DFT results

Formula, Symmetry, System, Functional, Result
ordered SnS1.5Se0.5, "Imm2, orthorhombic", -, r2SCAN meta-GGA, volume per atom 25 Å³/atom
TiNi4Al, "F-43m, cubic", "-2.4% (001) biaxial strain, out-of-plane dimension fixed", CHGNet 0.3.0 (machine-learned potential), ΔE vs. the undeformed cell 20.78 meV atom⁻¹; mean in-plane normal stress in the tension-positive convention -12.44 GPa
WS2, -, sheet, DFT (PBE), mean nearest-neighbour (NN) spacing 2.420 Å; distance between the outermost atomic planes 3.143 Å; unit cell dimension a 3.187 Å; mean distance between the sulfur site and the 3 closest atoms 2.420 Å
MgPbSSe, "P3m1, trigonal", -, GW (G0W0@PBE), computed Eg^dir 2.678 eV